Calculated properties

1. CoSe (space group P-3m1): DFT-r2SCAN heat of formation -0.24 eV atom⁻¹; vs observed: CoSe (P63/mmc): formation enthalpy -0.317 eV/atom (298 K)